Computed values

the aqueous-phase reaction of OH⁻ with SiH₂(SiH₃)-SiH₃ (Si cluster model) that breaks the Si-Si bond (2 additional explicit H₂O, etchant at 1 mol L⁻¹, associative reaction path) was studied in LC-ωPBE-D3(BJ)/SMD//B3LYP-D4 (remark: this method missed its lab check; the change with temperature is unreliable), where its log10 k (Eyring, per bond, k in s⁻¹, 80 °C, 1 M etchant) equals 3.6.
the gas-phase dissociative ionization e⁻ + Zr(NMe2)2 → Zr(NMe2) + NMe2⁺ (rearranged) + 2 e⁻ was studied in PBE0-D3(BJ)//ωB97X-D3(BJ) (remark: not checked against measurements; a ground state's spin is unsure), where its thermochemical reaction threshold ΔE(0 K) equals 9.75 eV.
Within ωB97M-V//ωB97X-D3(BJ), gaseous SbCl2(NEtMe) (name: dichloro(ethylmethylamido)antimony) (remark: not checked against measurements) is found to have a vertical ionization potential of 8.67 eV, an adiabatic electron affinity (AEA) of 1.48 eV and a vertical detachment energy (VDE) of the anion of 2.97 eV.
Fe at the coincidence interface of Mo(110) with β-Si3N4(0001) (substituting for Mo 1.2 Å from the interface plane, one solute atom per 1.05 nm², matched at 15:2 surface cells, rotated by 19.5°, Si3N4 strained by 3.6% and 1.5%) was studied in r2SCAN meta-GGA (remark: not checked against measurements; an idealized interface, with no sites tried inside the Si3N4), where its segregation energy ΔE_seg from a bulk Mo substitutional site (negative if bound) equals -0.83 eV.
Al(CH₃)₂Cl₂ adsorbed on Al/Cu-terminated θ-CuAl₂(101) was studied in rev-vdW-DF2 (remark: this method missed its lab check), where its energy of formation from Al(s), CH₄(g), HCl(g) and H₂(g) equals -2.29 eV.
α-Ga₂O₃ (R-3c) doped with W on 3.12% of the Ga sites (1.3×10²¹ cm⁻³) (neutral-dopant supercell, cell held at the pristine r2SCAN lattice, point symmetry 3 at the site, spin-orbit coupling omitted) was studied in LAK on r2SCAN geometries (remark: not checked against measurements), where its calculated VBM-referenced mean energy of the in-gap impurity band (IB) for majority spin equals 3.61 eV, its calculated offset from the valence band maximum to the bottom of the majority-spin in-gap dopant band equals 3.56 eV, its calculated upper limit of the majority-spin band of impurity gap states above the valence-band maximum (VBM) equals 3.70 eV, its majority-spin in-gap impurity band (IB) filling factor equals 100 %, its W-projected weight of the in-gap impurity band (majority spin) equals 78 % and its contribution of the atoms neighboring W to the majority-spin in-gap impurity band equals 12 %.
A neutral P atom on N's site in InN(101̄0) clean surface (1.61 nm² supercell) was studied in r2SCAN+rVV10, where its ⟨d(P–host)⟩ for the bonds of P in the top atomic layer equals 2.50 Å, its average bond length between P in the second atomic layer and its host neighbors equals 2.48 Å, its mean P–host bond distance with P in the 3rd atomic layer equals 2.47 Å, its mean P–host nearest-neighbor distance in the fourth atomic layer equals 2.44 Å and its average bond length between a P atom in the sixth atomic layer and its host neighbors equals 2.44 Å.
Within RPBE on r2SCAN geometries, Hf in solid solution in W (Im3̄m) (remark: the same calculation in r2SCAN missed its lab check on differences between solutes) is found to have an activation energy for vacancy-mediated diffusion at equilibrium, referenced to the most stable site of 4.84 eV.
Within DFT (PBEsol), the band of the torsion of OH bonded to Hf (one mode per cell) at the reacting site before the step O-H* + Ru(EtCp)(dmpd) → O-Ru(EtCp)* + Hdmpd (dmpd = 2,4-dimethylpentadienyl) on hydroxylated m-HfO₂(1̄11) with 2.3 terminal and 2.3 bridging OH groups per nm² (1.3 nm² surface cell) (remark: such values missed their lab check in r2SCAN+rVV10) is found to have a ν̃_harm of 537 cm⁻¹.
A Zn atom (neighbours O at 1.92, 1.97 and 2.01 Å; H at 1.63 Å; nearest metal Zn at 2.93 Å; 1.63 Å from the defect) at an O vacancy holding one H (charge -1; as H on metal; the missing O was bonded to 4 Zn; nearest metals Zn at 1.9 Å, Zn at 2.0 Å, Zn at 2.1 Å, Zn at 2.2 Å and Zn at 3.4 Å) in amorphous ternary oxide containing gallium and zinc in a mole ratio of 1 to 5 was studied in HSE06 ΔSCF on r2SCAN geometries (remark: not checked against measurements; a learned potential made the glass; it may ionize in a larger cell; metals trap two of the electrons, and in HSE06 such forms are almost never as stable as charge +1; without the cell's charged background, about 0.2 eV higher per unit of positive charge), where its zinc 2p core-level binding energy minus its mean value in the film without defects equals -0.27 eV.
The ligand transfer O* + Hacnac → O-H* + acnac* (acnac = 4-iminopent-2-en-2-olate), which hands acnac to a top Al atom (originally bonded to 3 O) on α-Al₂O₃ (0001), clean surface (1.37 nm² supercell) was studied in rev-vdW-DF2//r2SCAN+rVV10 (remark: not checked against measurements), where its activation energy from the adsorbed state equals 0.41 eV, its energy of the transition state relative to the isolated reactants equals -1.87 eV and its reverse activation barrier, Ea,rev equals 0.79 eV.
A C atom (in C2H6InO; bonded to 3 H and In) of the adsorbed product of the step O-InMe2* + H2O2 → O-InMe(OMe)* + H2O (earlier: InMe3 binds at O-H and loses Me as CH4) on hydroxylated bixbyite In2O3(111), with 3.4 bridging OH per nm² (coverage 0.56 per nm²) was studied in HSE06 ΔSCF on r2SCAN+rVV10 geometries (remark: not checked against measurements; the product may have lower forms), where its ΔBE(C 1s) vs. C bonded to 3 H and In in InMe3(g) equals -0.60 eV.
Within HSE06 hybrid DFT, interstitial O next to interstitial O in hexagonal La2O3 (P-3m1) (charge -1, spin 1/2, about C1 symmetry, nucleus: O with 6 O at 2.41 to 2.65 Å and 6 La at 2.53 to 2.72 Å, part of the defect and with the most spin) (remark: this charge is never the stable one) is found to have a ¹⁷O hyperfine coupling (Axx + Ayy + Azz)/3 of -40.8 MHz, a ¹⁷O anisotropic hfi parameter (A∥ − a)/2 of -116 MHz, a ¹⁷O quadrupole coupling constant of -13.7 MHz, an EFG asymmetry parameter η of 0.10, a Voronoi spin population of the atom of 0.759 electrons and a Ns↑ − Ns↓ in the atom's PAW sphere of 0.011 electrons.
Within PBEsol on HSE06 geometries, the Cuᵢ–S_O complex in alpha-quartz SiO₂ (charge 0, spin 1/2, about C1 symmetry, nucleus: Cu with 2 O at 2.15 to 2.22 Å, 1 S at 2.22 Å and 1 Si at 2.26 Å, part of the defect and with the most spin) (remark: not checked against measurements; this charge is never the stable one) is found to have a copper-63 quadrupolar coupling constant of -16.1 MHz.
Within G0W0@ωB97X-D3(BJ)//ωB97X-D3(BJ), gaseous SiH3OO (name: silylperoxyl radical) (remark: not checked against measurements) is found to have an EB of occupied level 7 (numbered from the HOMO, degenerate levels grouped) of 15.3 eV, an EB of occupied level 8 (numbered from the HOMO, degenerate levels grouped) of 16.3 eV, an EB of occupied level 9 (numbered from the HOMO, degenerate levels grouped) of 16.7 eV, an EB of occupied level 10 (numbered from the HOMO, degenerate levels grouped) of 17.2 eV, an EB of occupied level 11 (numbered from the HOMO, degenerate levels grouped) of 19.4 eV and an EB of occupied level 12 (numbered from the HOMO, degenerate levels grouped) of 19.6 eV.
the prereaction complex for the ligand exchange IrCl₃(g) + SiH₃N(CH₃)₂(g) → Ir(N(CH₃)₂)Cl₂(g) + SiH₃Cl(g) (multiplicity = 3) was studied in ωB97X-D3(BJ), where its entropy relative to the separated reactants at 298 K and 1 bar equals -199.4 J/(mol K), its d(Ir–Si) of the additional bond between the reactants equals 2.32 Å, its Ir-Si Mayer bond order (extra bond between the reactants) equals 0.65, its d(Ir–H) of the additional bond between the reactants equals 1.66 Å, its Ir-H Mayer bond order (extra bond between the reactants) equals 0.49 and its Hirshfeld group charge Q of the atoms originating from the first reactant equals -0.39 e.
Within LC-ωPBE-D3(BJ)/SMD//B3LYP-D4, the aqueous cleavage of the Si-O bond of Si(C(CH3)3)(CH3)2-OSiH3 (a cluster model of a silylated oxide or low-k film) by water (helped by H3PO4) (explicit solvation by 3 extra waters, 1 molar etchant, direct channel, not via an adduct) (remark: this method missed its lab check; the change with temperature is unreliable) is found to have a log10 k (Eyring, per bond, k in s⁻¹, 80 °C, 1 M etchant) of -7.2 and a log10 k (Eyring, per bond, k in s⁻¹, 160 °C, 1 M etchant) of -5.4.
an isolated Al atom on a single WS₂ layer was studied in r2SCAN+rVV10, where its shortest adatom–S bond length at the global-minimum site equals 2.53 Å, its perpendicular height over the clean surface's highest atom, in the most favorable site equals 1.91 Å, its Bader charge in the ground-state adsorption site equals 0.85 e and its Hirshfeld spin moment (absolute value) of the adsorbed atom at its global-minimum adsorption site equals 0.16 μ_B.
Within ωB97M-V/SMD//B3LYP-D4 with no outer waters, [Zr(C₇H₃NO₄)(OH)₂(H₂O)₂](aq) (pentagonal bipyramidal, singlet, ligand bound by 2 carboxyl O and 1 ring N; ligand, in any protonation state: dipicolinate) is found to have an intrinsic atomic orbital partial charge on zirconium of 1.71 e, an intrinsic atomic orbital charge on the dipicolinate ligand of -1.17 e, an average IAO charge per water ligand of 0.18 e, an IAO group charge averaged over the hydroxide ligands of -0.45 e and a highest IAO charge on any H atom of 0.442 e.
A Ga atom (bonded to 5 O; 3.43 Å from the defect) at an O vacancy holding one H (charge +1; as H on metal; the missing O was bonded to 1 In and 3 Ga; nearest metals Ga at 1.9 Å, Ga at 2.1 Å, Ga at 2.5 Å, In at 2.5 Å and Ga at 3.2 Å) in amorphous multicomponent oxide with In, Ga and Zn cations in a mole ratio of 1:4:1 was studied in r2SCAN meta-GGA (remark: such values missed their lab check; a learned potential made the glass; the sign means little, as η is near 1), where its C_Q (e²qQ/h) of ⁷¹Ga equals 12.0 MHz and its EFG asymmetry parameter η equals 0.93.
The La_Zr defect in HfZrO₄ (Pc) (M_tot = 3 μ_B at q = +2, M_tot = 2 μ_B at q = +1) was studied in r2SCAN meta-GGA (remark: the same atoms are lower as another defect; the spin is unsure; one charge would lose its carrier to a band; the host also self-traps holes; such energies were too low in their lab check), where its vertical hole photoionization energy of the defect in charge state +2 equals 0.72 eV.
Within r2SCAN meta-GGA, the Re_Ni defect in NiAl (Pm3̄m) (chemical-potential range limited by precipitation of the pure elements or by vacancies forming spontaneously, without other compounds as competing phases) (remark: not checked against measurements) is found to have a Re impurity formation energy in the Ni-rich limit, referenced to bulk Re of 1.32 eV and a Re impurity formation energy in the Al-rich limit, referenced to bulk Re of 0.26 eV.
Within r2SCAN meta-GGA, an O atom (bonded to 1 Ga and 2 Zn; 3.19 Å from the defect) at an O vacancy holding one H (charge -1; as H on metal; the missing O was bonded to 2 Ga and 1 Zn; nearest metals Ga at 1.8 Å, Ga at 1.9 Å, Ga at 3.1 Å, Ga at 3.1 Å and Zn at 3.3 Å) in amorphous ternary oxide containing gallium and zinc in a mole ratio of 2 to 1 (remark: such values missed their lab check; a learned potential made the glass; metals trap two of the electrons; the sign means little, as η is near 1) is found to have a ¹⁷O NMR quadrupolar coupling parameter C_Q of -3.88 MHz and an EFG asymmetry parameter η of 1.
the reaction Rh(MeCp)(chd)* → Rh(cyclo[C(CH2)CHCHCHCH])(chd)* + H* on Rh(111) precovered with 10.2 H per nm² (1.57 nm² cell, chd: 1,3-cyclohexadiene) was studied in r2SCAN+rVV10//rev-vdW-DF2 (remark: the same calculation in rev-vdW-DF2 missed its lab check on clean surfaces' barriers; any barrier to entering the layer is left out; the slab's lower magnetic state isn't used), where its Ea,app (from the gas-phase reactant) equals -1.26 eV.
Within LAK on r2SCAN geometries, an O atom (bonded to 3 Ga; 2.73 Å from the defect) at an O vacancy with one H 2.0 Å away (charge -1; as H on metal; the missing O was bonded to 3 Ga; the metals nearest to the vacant site are Ga at 1.2 Å, Ga at 1.5 Å, Ga at 2.9 Å, Ga at 3.3 Å and Ga at 3.5 Å) in amorphous ternary oxide containing gallium and zinc in a mole ratio of 5 to 1 (remark: such values missed their lab check; a learned potential made the glass; metals trap two of the electrons; includes a lasting rearrangement of the glass) is found to have a ¹⁷O NMR quadrupolar coupling parameter C_Q of 5.58 MHz.
The reaction InCH3(g) → InCH3* (adsorption of a growth species) on H-covered InN(0001) (H on three top atoms in four, 1.30 nm² cell) was studied in RPBE//r2SCAN+rVV10 (remark: not checked against measurements), where its E_ads (negative for exothermic adsorption) equals -1.41 eV.
Within r2SCAN+rVV10, a single Co adatom on Al(111) with Si in a quarter of its top layer (remark: the added element's arrangement is assumed) is found to have a d_min(adatom–Al) at the saddle point of the lowest-energy hopping path of 2.39 Å, a height h at the TS of the most favorable hop, above the top atom of the clean surface of 1.70 Å and a magnitude of the adatom's Hirshfeld spin moment at the transition state of the lowest-barrier hop of 1.89 μ_B.
The Oᵢ–S_Ge complex in diamond-cubic Ge (at the measured lattice, charge +2, Cs symmetry, local vibrational mode: the 2nd highest of 3) was studied in r2SCAN meta-GGA, where its ν_harm equals 459 cm⁻¹, its ω_harm (64-site cell, 1 k-point) equals 448 cm⁻¹ and its harmonic wavenumber after ¹⁶O → ¹⁸O isotopic substitution of the defect's oxygen equals 444 cm⁻¹.
Within HSE06 hybrid DFT, the V_Al–Ga_Al complex in wurtzite AlN (charge -2, spin 1/2, about Cs symmetry, nucleus: N with 3 Al at 1.79 to 1.80 Å, 3.48 Å from the atom with the most spin, mean of 2 alike) is found to have a smallest-magnitude principal value of the ¹⁴N hyperfine tensor of 0.55 MHz, an intermediate-magnitude principal value of the ¹⁴N hyperfine tensor of 0.56 MHz, an A(¹⁴N) principal value (largest in magnitude) of 5.00 MHz and a core-polarization correction to the ¹⁴N Fermi-contact hyperfine coupling of -1.37 MHz.
Within HISS, an Al vacancy near the interface of Al₀.₅Ga₀.₅N strained in-plane to the GaN(0001) lattice (6.0 Å into the Al0.5Ga0.5N from interface 2, the N face, (000-1), of GaN against Al0.5Ga0.5N, at a site bonded to 4 N, Fermi level at the VBM of GaN, against fcc Al) (remark: one site in one model; a broken-symmetry spin state; a hybrid's energy for a metal is a doubtful reference; not checked against measurements) is found to have a defect formation energy in charge state +1 of 8.82 eV.
The reaction Hf-O + CH3OH → Hf-OCH3 + H-O of one molecule with one Hf-O bond in amorphous phase of HfSiO₄ (at one representative 2.11 Å Hf–O bond, attacked Hf coordinated by 6 O, leaving O by 1 Si and 2 Hf at 92° and 135° to that bond) was studied in rev-vdW-DF2 on r2SCAN+rVV10 geometries (remark: not checked against measurements; a learned potential made the glass; the search is unsure in glasses with a metal), where its pre-reaction complex (PRC) formation energy from the free gas molecule and the empty glass host equals 0.56 eV.
Within HSE06 + one-dimensional multiphonon theory, the Al_Si–Al_Si complex in diamond cubic Si (Fd3̄m) (M_tot = 1 μ_B at q = -1, M_tot = 0 μ_B at q = -2) (remark: the pair isn't bound at some charges; from an extrapolated curve; other routes probably dominate; such values missed their lab check badly, and real capture can be far faster) is found to have a σp(T = 300 K) for direct multiphonon capture of a hole at a defect of charge -2 of 3e-24 cm², a σp(T = 450 K) for direct multiphonon capture of a hole at a defect of charge -2 of 7.8e-23 cm², a hole trapping coefficient at 300 K via direct multiphonon emission, trap charge state -2 prior to capture of 4.7e-17 cm³/s and an activation energy of the hole capture cross section near 300 K for charge state -2 of 0.19 eV.